Computed values

1. C on N's site in a stack of amorphous HfO2 between TiN(001) electrodes with 5.2 more O per nm², in the electrode's outer plane at interface 1, at a site bonded to 1 Hf + 5 Ti, 8.6×10¹³ per cm²: HSE06 (remark: one site in one model) QTAIM atomic charge of C -1.86 e
2. ZnO, carbon at the oxygen position: r2SCAN (remark: this charge state isn't settled) net atomic charge of C from Bader analysis, defect charge state +6 2.30 e